First-principles data

CaSn2Se3 (calcium tin selenide) (P-3m1) by DFT (PBEsol) (remark: without LO-TO splitting) -> highest zone-center phonon 207 cm⁻¹
SnMg2F6 (tin magnesium fluoride) (P-62m), -1% uniaxial strain along [0001] by DFT (PBEsol) (remark: without LO-TO splitting) -> highest zone-center phonon 458 cm⁻¹
TaVSi3C5 (Cm) by SevenNet-l3i5 (machine-learned potential) (remark: without LO-TO splitting) -> highest zone-center phonon 758 cm⁻¹
Ti2Ta5 intermetallic (I4/mmm) by DFT (PBEsol) (remark: without LO-TO splitting) -> highest zone-center phonon 222 cm⁻¹
C2H6Zn (P2_1/c), at 8 GPa by PET-OMat-S+D3(BJ) (machine-learned potential) (remark: without LO-TO splitting) -> highest zone-center phonon 3133 cm⁻¹
In4B2P5Sb (P3m1) by PET-OMat-S (machine-learned potential) (remark: without LO-TO splitting) -> highest zone-center phonon 730 cm⁻¹
UReB3 (uranium rhenium boride) (P6_3/mmc), +3.6% biaxial strain in the (0001) plane, other dimensions held by DFT (PBEsol) (remark: without LO-TO splitting) -> highest zone-center phonon 849 cm⁻¹
NpS (Pm-3m) by MACE-MPA-0 (machine-learned potential) (remark: without LO-TO splitting) -> highest zone-center phonon 190 cm⁻¹
Ni9InSn2 (P4/mmm) by PET-OMat-S (machine-learned potential) (remark: without LO-TO splitting) -> highest zone-center phonon 249 cm⁻¹
InBiS2 (indium bismuth sulfide) (C2/m) by SevenNet-0 (machine-learned potential) (remark: without LO-TO splitting) -> highest zone-center phonon 308 cm⁻¹
PdCdIn4 intermetallic (P4/mmm) by r2SCAN meta-GGA (remark: without LO-TO splitting) -> highest zone-center phonon 159 cm⁻¹
PuGe2 (P6/mmm) by DFT (PBEsol) (remark: not the ground state; without LO-TO splitting) -> highest zone-center phonon 232 cm⁻¹
Sn2MnReO6 (tin manganese rhenium oxide) (Fm-3m) by CHGNet 0.3.0 (machine-learned potential) (remark: without LO-TO splitting) -> highest zone-center phonon 750 cm⁻¹
Ca4AsSe2Cl (I4/mmm) by MACE-MPA-0 (machine-learned potential) (remark: without LO-TO splitting) -> highest zone-center phonon 201 cm⁻¹
Ta5Pd2 intermetallic (I4/mmm) by PET-MAD-S 1.6 (machine-learned potential) (remark: without LO-TO splitting) -> highest zone-center phonon 174 cm⁻¹
BaLaPt4 (F-43m) by r2SCAN meta-GGA (remark: without LO-TO splitting) -> highest zone-center phonon 183 cm⁻¹
AuPAs (P213) by PET-OMAD-S (machine-learned potential) (remark: without LO-TO splitting) -> highest zone-center phonon 331 cm⁻¹
NbRuCoIr intermetallic (F-43m) by PET-OMat-S (machine-learned potential) (remark: without LO-TO splitting) -> highest zone-center phonon 135 cm⁻¹
Au4Li4Ge (gold lithium germanide) (I4/mmm) by DFT (PBEsol) (remark: without LO-TO splitting) -> highest zone-center phonon 383 cm⁻¹
Ta8N (tantalum nitride) (P4_2/mnm) by DFT (PBEsol) (remark: without LO-TO splitting) -> highest zone-center phonon 694 cm⁻¹
Al3P2As (Immm) by GFN1-xTB (tight binding) (remark: without LO-TO splitting) -> highest zone-center phonon 281 cm⁻¹
Sc2HfPd intermetallic (P4/mmm) by MACE-MPA-0 (machine-learned potential) (remark: without LO-TO splitting) -> highest zone-center phonon 200 cm⁻¹
CsNa2PO4 (I-42m) by DFT (PBEsol) (remark: without LO-TO splitting) -> highest zone-center phonon 960 cm⁻¹
V7Li intermetallic (I4/mmm) by PET-OMAD-S (machine-learned potential) (remark: without LO-TO splitting) -> highest zone-center phonon 482 cm⁻¹
Ti2ZrMoS8 (titanium zirconium molybdenum sulfide) (P2/m) by r2SCAN+rVV10 (remark: doubtful; without LO-TO splitting) -> highest zone-center phonon 384 cm⁻¹
Mn3Co3Al5Ge (manganese cobalt aluminum germanide) (Cmm2) by MACE-MPA-0 (machine-learned potential) (remark: without LO-TO splitting) -> highest zone-center phonon 341 cm⁻¹
MgCu2-type ScNi2, at 2.5 GPa by AM05 (remark: without LO-TO splitting) -> highest zone-center phonon 348 cm⁻¹
NbTa8 (I4/mmm) by PET-OMat-S (machine-learned potential) (remark: without LO-TO splitting) -> highest zone-center phonon 164 cm⁻¹
Ag3Pt3NiSn (Amm2) by SevenNet-l3i5 (machine-learned potential) (remark: without LO-TO splitting) -> highest zone-center phonon 185 cm⁻¹
Na4AuH3 (Fmmm) by SevenNet-0 (machine-learned potential) (remark: without LO-TO splitting) -> highest zone-center phonon 651 cm⁻¹
Mg2AgBr5 (magnesium silver bromide) (Cmcm) by PET-MAD-S 1.6 (machine-learned potential) (remark: without LO-TO splitting) -> highest zone-center phonon 275 cm⁻¹
CrPt4 intermetallic (I4/m) by MACE-MPA-0 (machine-learned potential) (remark: not the ground state; without LO-TO splitting) -> highest zone-center phonon 167 cm⁻¹